Simulation summary

Formula	Symmetry	System	Theory	Result	experiment
cubic Laves phase ZrW2	-	-	r2SCAN	density ρ 13.76 g/cm3; energy above the convex hull of competing phases -134 meV atom⁻¹; atomization energy per atom 7.35 eV/atom; electronic DOS g(EF) 0.39 per eV per atom	density 14.31 g/cm³ (Cu2Mg type)
Hg4SiSe6	Cc, no. 9	-	r²SCAN+rVV10	density ρ 7.46 g/cm3; energy above the convex hull of competing phases 6 meV atom⁻¹; atomization energy per atom 2.49 eV/atom	-
ScTe2	Pnma, no. 62	-	r²SCAN+rVV10	density ρ 5.33 g/cm3; energy above the convex hull of competing phases 104 meV atom⁻¹; atomization energy per atom 4.17 eV/atom	-
ordered ZnTe0.2Se0.8	R3m, no. 160	-	r²SCAN+rVV10	density ρ 5.44 g/cm3; energy above the convex hull of competing phases 20 meV atom⁻¹; atomization energy per atom 2.92 eV/atom	-
SrCuSF	P4/nmm, no. 129	-	r2SCAN	density ρ 5.01 g/cm3; energy above the convex hull of competing phases -17 meV atom⁻¹; atomization energy per atom 4.69 eV/atom	-
cobalt(II) chromite spinel	-	-	r²SCAN+U	density ρ 5.18 g/cm3; energy above the convex hull of competing phases -81 meV atom⁻¹	density 5.14 g/cm³ (cubic)
PuNi3-type PrNi3	-	-	r2SCAN	density ρ 8.78 g/cm3; energy above the convex hull of competing phases 6 meV atom⁻¹; electronic DOS g(EF) 0.75 per eV per atom	-
Ag16Cd7Ge8TaTe8Se24	Cm, no. 8	-	r²SCAN+rVV10	density ρ 5.88 g/cm3; energy above the convex hull of competing phases 80 meV atom⁻¹; atomization energy per atom 3.16 eV/atom; electronic DOS g(EF) 0.13 per eV per atom	-
L12 NbZn3	-	-	r²SCAN+rVV10	density ρ 8.17 g/cm3; energy above the convex hull of competing phases -21 meV atom⁻¹; atomization energy per atom 3.16 eV/atom; electronic DOS g(EF) 0.32 per eV per atom	-
Ag2CdSiTe3Se	Cm, no. 8	-	r²SCAN+rVV10	density ρ 5.77 g/cm3; energy above the convex hull of competing phases 41 meV atom⁻¹; atomization energy per atom 3.07 eV/atom	-
Cu8Ga7TaO16	P1, no. 1	-	r2SCAN	density ρ 6.39 g/cm3; energy above the convex hull of competing phases 243 meV atom⁻¹; atomization energy per atom 4.66 eV/atom	-
geikielite (magnesium titanium trioxide)	-	-	r2SCAN	density ρ 3.91 g/cm3; energy above the convex hull of competing phases -20 meV atom⁻¹; atomization energy per atom 6.22 eV/atom	density 3.91 g/cm³ (hexagonal)
elemental gallium (Ga)	Fm-3m, no. 225	spin polarization neglected	r2SCAN	density ρ 6.49 g/cm3; atomization energy per atom 2.70 eV/atom; electronic DOS g(EF) 0.40 per eV per atom	Ga (Cmce): cohesive energy 277 kJ/mol (enthalpy of atomisation); Ga (complex, Cmce): density 5.91 g/cm³ (298 K)
Ca8Pt6Al(PF6)F42	R-3, no. 148	spin polarization neglected	r²SCAN0	density ρ 4.42 g/cm3	-
Ra3Y(BO3)3	R-3, no. 148	-	r2SCAN	density ρ 6.41 g/cm3; energy above the convex hull of competing phases 7 meV atom⁻¹; atomization energy per atom 6.38 eV/atom	-
CuPt-ordered GaAs0.5P0.5	-	-	r2SCAN	density ρ 4.74 g/cm3; energy above the convex hull of competing phases 10 meV atom⁻¹; atomization energy per atom 3.46 eV/atom	-